formula; space group; system; method; result; lab value
CdO; Fm-3m; Al substituting for Cd, 1 in 16; PBEsol; substitution energy -3.8 eV; -
Ge1 S1 Se1; -; neutral Se-on-S antisite defect in a sheet, 48 atoms per supercell, pure elements as reference; PET-MAD-S 1.6 (machine-learned potential); defect formation energy 0.2 eV; -
cubic Al1 Pd1 Sc1 Zn1(110) surface; F4̄3m; thickness t = 4.5 Å; PBE; density of states within about 0.2 eV of the Fermi level 0.630 states/eV per atom; -
fcc Cu(111) surface; -; thickness t = 8.3 Å; SevenNet-l3i5 (machine-learned potential); surface energy 1.4 J/m2; Cu (Fm-3m): mean surface energy = 1.67 J/m² (solid-vapour, used for boundary data at 1065 C)